r2SCAN meta-GGA predicts that Cu4WO4 (space group I4/mmm, #139) (remark: doubtful: it includes the strain energy of another functional's geometry) has an enthalpy of formation of -0.86 eV/atom.

DFT-LDA predicts that Ni3Cu3Sn2 (space group Pm, #6) (-1.5% (001) biaxial strain) has a density of states within about 0.2 eV of the Fermi energy of 0.456 states/eV per atom, a strain energy Es of 4.078 meV per atom and a direction-averaged in-plane stress σip (positive for tension) of -3.431 GPa.

DFT-LDA gives Nb2Cr2CN (space group P4mm, #99) (under uniaxial strain of -1.5% in the [100] direction) a volume per atom of 10.9 Å³ per atom.

r2SCAN meta-GGA predicts that LiFeNbO4 (space group Imma, #74) has a calculated energy band gap of 0.00 eV.